First-principles data

When electrons in Bi2TeO6 (Cmce) is calculated with HSE06 with spin–orbit coupling, the thermopower at 300 K for a doping level of 1e+18 cm⁻³ is -386 uV/K, the thermopower at 300 K for a doping level of 1e+19 cm⁻³ is -197 uV/K and the thermopower at 300 K for a doping level of 1e+20 cm⁻³ is -61 uV/K.
When holes in BaSbSe2F (P-1) is calculated with HSE06 with spin–orbit coupling, the thermopower at 300 K for a doping level of 1e+18 cm⁻³ is 688 uV/K, the thermopower at 300 K for a doping level of 1e+19 cm⁻³ is 490 uV/K, the thermopower at 300 K for a doping level of 1e+20 cm⁻³ is 291 uV/K and the thermopower at 300 K for a doping level of 1e+21 cm⁻³ is 95 uV/K.
When holes in chalcopyrite lithium aluminum ditelluride is calculated with HSE06 with spin–orbit coupling, the thermopower at 300 K for a doping level of 1e+18 cm⁻³ is 430 uV/K, the thermopower at 300 K for a doping level of 1e+19 cm⁻³ is 246 uV/K, the thermopower at 300 K for a doping level of 1e+20 cm⁻³ is 124 uV/K and the thermopower at 300 K for a doping level of 1e+21 cm⁻³ is 50 uV/K.
We ran DFT-HSE06 on the As 3d5/2 XPS peak of ordered InAs0.75P0.25 (P-43m) and found that its BE relative to the VBM is 39.71 eV.
When conduction electrons in GaSiS3 (P-31m) is calculated with r2SCAN with spin–orbit coupling, the thermopower at 900 K for a doping level of 1e+18 cm⁻³ is -692 uV/K, the thermopower at 900 K for a doping level of 1e+19 cm⁻³ is -494 uV/K, the thermopower at 900 K for a doping level of 1e+20 cm⁻³ is -299 uV/K and the thermopower at 900 K for a doping level of 1e+21 cm⁻³ is -126 uV/K.
When SrSi7N10 (Pc) is calculated with DFT-r2SCAN, the maximum phonon frequency is 1219 cm^-1, the maximum longitudinal phonon frequency at the Gamma point is 1219 cm^-1, the mean phonon frequency is 581 cm^-1, the θD (from mean phonon frequency) is 1115 K, the widest gap in the phonon density of states is 15 cm^-1 and the zero-point energy is 108.1 meV/atom.
When Ba2YInTe5 (Cmc21) (at 300 K) is calculated with r2SCAN+rVV10, the median group velocity of heat-carrying phonons along the direction of lowest thermal conductivity is 1.1 km/s and the κ-weighted median phonon lifetime for transport along the least conductive direction is 23 ps.
When zirconium oxide sulfide (ZrOS) (P213) is calculated with DFT-r2SCAN, the Kurtz–Perry effective second-harmonic generation coefficient dKP is 19.7 pm/V, the largest second-harmonic generation d coefficient for all-parallel polarisations is 26.9 pm/V, the optical refractive index is 2.647 and the Miller's ratio is 0.091 pm/V.
When Cu2CaS2 (P-3m1) is calculated with DFT-r2SCAN, the one-dimensional rms displacement of Ca atoms at 0 K is 0.050 Å, the one-dimensional rms displacement of Cu atoms at 0 K is 0.055 Å and the one-dimensional rms displacement of S atoms at 0 K is 0.050 Å.
When AlPt2CaSi (P4/nmm) is calculated with DFT-r2SCAN, the E_f is -1.09 eV/atom.
We ran r2SCAN and HSE06 on RuAg3Ca2O6 (C2/m) and found that its centre of the most intense infrared absorption band is 564 cm^-1, its intensity of the strongest IR band is 3151 km/mol, its total IR intensity is 9297 km/mol and its highest polar LO phonon frequency is 690 cm^-1.
When MoBi6O12 (R-3) is calculated with r2SCAN with spin–orbit coupling, the Seebeck tensor component Saa at 900 K without doping is 269 uV/K and the intrinsic Scc(900 K) is -358 uV/K.
When NiAs-type lanthanum monoiodide is calculated with r2SCAN+rVV10, the one-dimensional rms displacement of La atoms at 0 K is 0.037 Å and the one-dimensional rms displacement of I atoms at 0 K is 0.039 Å.
We ran DFT-r2SCAN on Mn3K2S4 (P2/c) (at 300 K) and found that its lattice heat conductivity is 1.2 W/mK, its lattice thermal conductivity κl in the absence of isotopic disorder is 1.2 W/mK, its lattice thermal conductivity κL for 100 nm grains is 1.0 W/mK, its thermal diffusivity α (lattice only) is 0.75 mm²/s, its heat capacity at constant volume (Cv) is 1.64 MJ/(m³ K) and its Cv-weighted anharmonic phonon linewidth as % of frequency is 2.8.
When AlYSe3 (Cmc21) (at 300 K) is calculated with r2SCAN+rVV10, the phonon thermal conductivity along the a axis is 7.0 W/mK, the κ_lat (b axis) is 0.79 W/mK and the lattice thermal conductivity along [001] is 3.8 W/mK.
When CoPb2TeO6 (R-3) is calculated with r2SCAN+U, the hull distance is 28 meV/atom, the calculated density is 8.95 g/cm3 and the heat of formation with spin-orbit effects included is -1.237 eV/atom. Experiment gives CoPb2TeO6 (cubic, Fm-3m) a density of 8.994 g/cm³ (single crystal, X-ray density from cell).